Within DFT-HSE06, a gold interstitial in diamond (carbon) (remark: the guest may have taken a host atom's site) is found to have a nearest-neighbor Au-C distance (charge state +2) of 1.90 angstrom, a nearest-neighbor Au-C distance (charge state +1) of 1.90 angstrom, a nearest-neighbor Au-C distance (charge state 0) of 1.87 angstrom and a nearest-neighbor Au-C distance (charge state -1) of 1.87 angstrom.